Within LDA, a slab cut parallel to the (11$\bar{2}$0) plane of ScCuO$_2$ (~10 Å thick) is found to have an ionization potential of 4.67 eV. The (11-20) surface of PbSnO3 (R-3) (10.9 Å film) was studied in HSE06, where its ionization potential equals 6.93 eV. A sheet of Zr4SnSe10 was studied in PBEsol, where its ionization potential equals 5.72 eV. a (010)-oriented monoclinic K$_2$PbSSe surface (#11) (t$_{film}$ = 6.5 Å) was studied in MVS, where its ionization potential equals 4.09 eV. When CuInS2 (I-42d) is measured, the ionisation energy is 5.05 eV. a (11$\bar{2}$0)-oriented rhombohedral CuInS$_2$ surface (#160) (t$_{film}$ = 9.7 Å) was studied in TASK, where its ionization potential equals 4.47 eV. An atomically thin sheet of Au$_2$BrI was studied in LDA (remark: doubtful), where its ionization potential equals 4.91 eV. Within r2SCAN+D4, a (010)-oriented rhombohedral Hg$_2$Zn$_3$Se$_4$Te surface (#160) (t$_{film}$ = 6.3 Å) is found to have an ionization potential of 5.66 eV. a (100)-oriented tetragonal Ba$_2$HfS$_2$Se$_2$ surface (#139) (t$_{film}$ = 12.3 Å) was studied in PBEsol, where its ionization potential equals 4.43 eV. Within r2SCAN, a (100)-oriented orthorhombic K$_2$NaI$_3$ surface (#71) (t$_{film}$ = 7.2 Å) is found to have an ionization potential of 5.44 eV. Within HSE06, the (010) surface of MgZnTe2 (Pna21) (13.3 Å film) is found to have an ionization potential of 6.09 eV. The (010) surface of Ag3Cd2BiO6 (C2/m) (5.1 Å film) was studied in PBEsol, where its ionization potential equals 5.13 eV. Within PBEsol+D3, a (100)-oriented monoclinic Al$_6$AsSb$_5$ surface (#5) (t$_{film}$ = 19.3 Å) is found to have an ionization potential of 4.83 eV. The (11-20) surface of Cd2HgZn2Se5 (R3m) (6.3 Å film) was studied in SG4, where its ionization potential equals 5.47 eV. a (100)-oriented tetragonal Zr$_2$TiO$_6$ surface (#136) (t$_{film}$ = 4.8 Å) was studied in LDA, where its ionization potential equals 8.03 eV. Within PBEsol, a neutral mercury vacancy in a sheet of HgI$_2$ (supercell size: 24 atoms) (remark: doubtful) is found to have an ionization potential of 6.19 eV. a (001)-oriented tetragonal Ta$_2$TiO$_6$ surface (#136) (t$_{film}$ = 8.9 Å) was studied in PBEsol, where its ionization potential equals 4.28 eV. a (110)-oriented orthorhombic MoReS$_2$Te$_2$ surface (#44) (t$_{film}$ = 10.0 Å) was studied in r2SCAN, where its ionization potential equals 4.65 eV. Within HSE06, a (010)-oriented monoclinic CsThS$_2$F surface (#11) (t$_{film}$ = 8.4 Å) is found to have an ionization potential of 5.22 eV. Within sX-LDA, a (001)-oriented monoclinic ZrF$_4$ surface (#14) (t$_{film}$ = 7.7 Å) is found to have an ionization potential of 12.62 eV. Within r2SCAN+rVV10, a (100)-oriented monoclinic Ba$_4$PI$_5$ surface (#12) (t$_{film}$ = 10.1 Å) is found to have an ionization potential of 4.85 eV. Within r2SCAN+D3(BJ)-ATM, a (110)-oriented orthorhombic CuGa$_2$AsSe$_2$ surface (#36) (t$_{film}$ = 11.9 Å) is found to have an ionization potential of 4.84 eV. The (110) surface of K2MnHgCl6 (P-1) (14.4 Å film) was studied in PBEsol (remark: not the ground state), where its ionization potential equals 5.95 eV. An atomically thin sheet of monoclinic In$_4$Se$_3$S (#6) (layer count 1) was studied in HSE12 (remark: doubtful), where its ionization potential equals 6.67 eV. Within HSE06, a (100)-oriented monoclinic CaMnF$_6$ surface (#12) (t$_{film}$ = 11.7 Å) is found to have an ionization potential of 10.56 eV.